Simulation summary

CsKLi2Cd2O4 (Cm)
functional: BLYP
remark: doubtful
direction-averaged hole mass mh (harmonic mean): 2.628 mₑ

GaAl2PSb2 (Imm2)
functional: optB86b-vdW
direction-averaged hole mass mh (harmonic mean): 0.159 mₑ

Al2B4N5P (R3)
functional: LDA
direction-averaged hole mass mh (harmonic mean): 1.320 mₑ

Sr5N2Se2 (C2/m)
functional: r²SCAN-L
direction-averaged hole mass mh (harmonic mean): 1.772 mₑ